Relaxed structures from a DFT study of the ligand transfer F* + In(CH3)3 → CH3* + InF(CH3)2, which hands CH3 to a top Al atom (originally bonded to 6 F) on α-AlF3(01-12) at its sixfold site

They can include metastable forms and reference structures, such as a clean host or a free molecule. Learned potentials proposed many of the starting structures, and made any amorphous part.

A slab (Al48C3F144H9In), relaxed in r2SCAN+rVV10 with the first 56 atoms held:
205
Lattice="13.872 0 0 0.5614 13.8607 0 0 0 27.5" pbc="T T F"
F 6.68 0.451 6
F 13.616 0.451 6.001
F 3.353 3.916 6
F 10.285 3.914 6.001
F 6.958 7.379 6.001
F 13.898 7.383 6
F 3.633 10.847 6
F 10.57 10.849 6
F 1.965 0.369 7.363
F 8.901 0.369 7.363
F 3.991 1.794 7.396
F 10.927 1.794 7.397
F 5.574 3.834 7.363
F 12.509 3.834 7.362
F 0.663 5.26 7.395
F 7.6 5.259 7.396
F 2.246 7.3 7.363
F 9.181 7.299 7.362
F 4.272 8.725 7.396
F 11.207 8.725 7.395
F 5.854 10.765 7.363
F 12.791 10.765 7.363
F 0.944 12.19 7.396
F 7.88 12.19 7.396
Al 0.153 0.141 7.579
Al 7.089 0.141 7.579
Al 3.762 3.606 7.579
Al 10.697 3.606 7.58
Al 0.434 7.072 7.579
Al 7.37 7.071 7.579
Al 4.042 10.536 7.579
Al 10.978 10.537 7.579
Al 3.605 0.18 7.966
Al 10.541 0.18 7.967
Al 0.277 3.646 7.966
Al 7.214 3.645 7.967
Al 3.886 7.111 7.966
Al 10.822 7.111 7.965
Al 0.559 10.576 7.966
Al 7.494 10.576 7.966
F 6.93 1.913 8.076
F 13.866 1.913 8.076
F 2.002 3.298 8.083
F 8.938 3.297 8.086
F 3.603 5.378 8.076
F 10.539 5.378 8.075
F 5.611 6.763 8.085
F 12.546 6.763 8.082
F 7.211 8.843 8.075
F 14.147 8.843 8.077
F 2.283 10.227 8.084
F 9.219 10.228 8.083
F 3.883 12.308 8.076
F 10.819 12.308 8.077
F 5.891 13.693 8.084
F 12.827 13.693 8.084
F 4.142 3.34 9.422
F 11.075 3.343 9.422
F 0.812 6.797 9.417
F 7.749 6.806 9.423
F 4.427 10.26 9.416
F 11.356 10.269 9.422
F 8.034 13.733 9.416
F 1.07 13.755 9.466
F 3.298 0.608 9.612
F 10.258 0.601 9.625
F 6.895 4.076 9.613
F 13.839 4.053 9.619
F 3.571 7.534 9.615
F 10.505 7.538 9.613
F 7.182 10.999 9.615
F 14.108 10.999 9.61
F 5.465 0.601 10.855
F 0.668 2.009 10.946
F 7.604 2.023 10.875
F 2.13 4.062 10.873
F 9.06 4.072 10.871
F 4.274 5.481 10.883
F 11.207 5.487 10.875
F 5.737 7.529 10.877
F 12.671 7.53 10.877
F 0.946 8.935 10.855
F 7.884 8.948 10.882
F 2.412 10.977 10.864
F 9.348 10.994 10.883
F 4.574 12.403 10.865
F 11.497 12.411 10.892
F 12.403 0.598 10.967
Al 7.211 0.28 11.129
Al 3.878 3.738 11.139
Al 10.814 3.745 11.137
Al 0.551 7.202 11.13
Al 7.488 7.209 11.138
Al 4.165 10.671 11.126
Al 11.102 10.676 11.136
Al 0.284 0.266 11.237
Al 3.755 0.276 11.343
Al 7.35 3.749 11.345
Al 4.023 7.208 11.347
Al 10.957 7.212 11.347
Al 0.696 10.663 11.328
Al 7.633 10.679 11.348
Al 10.683 0.283 11.381
Al 0.415 3.74 11.358
F 3.502 2.04 11.616
F 10.418 2.055 11.616
F 5.597 3.426 11.612
F 12.528 3.434 11.618
F 7.1 5.514 11.615
F 14.035 5.512 11.604
F 2.269 6.888 11.613
F 9.203 6.891 11.615
F 3.779 8.971 11.613
F 10.708 8.975 11.614
F 5.88 10.348 11.613
F 12.816 10.336 11.609
F 7.381 12.44 11.612
F 14.327 12.403 11.63
F 2.583 13.784 11.607
F 9.481 13.818 11.598
F 6.903 0.75 12.864
F 3.574 4.21 12.878
F 10.494 4.232 12.867
F 7.179 7.677 12.878
F 14.116 7.675 12.871
F 3.848 11.136 12.859
F 10.806 11.135 12.878
F 4.198 0.005 13.047
F 0.053 0.655 12.984
F 1.08 10.317 13.044
F 11.003 0.014 13.099
F 0.823 3.523 13.069
F 7.734 3.484 13.068
F 4.418 6.936 13.069
F 11.341 6.937 13.071
F 8.021 10.399 13.069
F 2.187 0.664 14.324
F 1.238 12.442 14.331
F 4.294 2.161 14.433
F 11.206 2.176 14.423
F 5.723 4.13 14.428
F 12.658 4.16 14.395
F 0.957 5.62 14.432
F 7.866 5.619 14.421
F 2.403 7.584 14.402
F 9.33 7.572 14.439
F 4.567 9.077 14.39
F 11.482 9.07 14.395
F 6.013 11.038 14.419
F 8.154 12.534 14.399
Al 7.303 0.417 14.51
F 9.034 0.634 14.46
Al 3.978 3.892 14.527
Al 10.923 3.901 14.507
Al 0.661 7.343 14.513
Al 7.586 7.354 14.525
Al 4.276 10.813 14.498
Al 11.193 10.805 14.523
F 12.954 10.997 14.498
Al 0.456 0.359 14.749
Al 0.864 10.769 14.83
Al 3.879 0.409 14.878
Al 0.545 3.856 14.903
Al 7.486 3.867 14.904
Al 4.163 7.338 14.901
Al 11.1 7.331 14.908
Al 7.775 10.798 14.905
F 12.589 0.034 15.034
Al 10.827 0.417 14.994
F 5.687 0.082 15.089
F 0.212 2.109 15.063
F 7.165 2.07 15.117
F 2.361 3.566 15.114
F 9.288 3.579 15.084
F 3.85 5.545 15.137
F 10.782 5.541 15.143
F 5.959 7.03 15.109
F 12.904 7.032 15.09
F 7.453 8.998 15.135
F 2.652 10.452 15.084
F 9.565 10.461 15.092
F 4.123 12.455 15.089
F 0.544 8.988 15.153
F 11.057 12.421 15.162
F 0.867 0.019 16.413
F 3.646 0.765 16.495
F 0.251 4.29 16.488
F 7.213 4.266 16.499
F 3.862 7.79 16.479
F 10.84 7.772 16.494
F 0.643 11.146 16.504
F 7.493 11.219 16.493
C 10.509 0.911 16.86
H 9.735 1.679 16.97
H 11.41 1.316 17.333
H 10.19 0.073 17.487
H 3.528 10.701 17.572
H 4.204 12.371 17.595
C 3.537 11.664 18.084
In 1.571 12.465 18.089
H 12.839 12.932 18.334
C 13.657 13.093 19.035
H 3.875 11.502 19.106
H 13.159 0.295 19.264
H 13.47 12.536 19.951
